Σ93 (825)[11-2] symmetric tilt grain boundary in fcc Cu by r²SCAN → shortest Cu-Cu distance 2.30 Å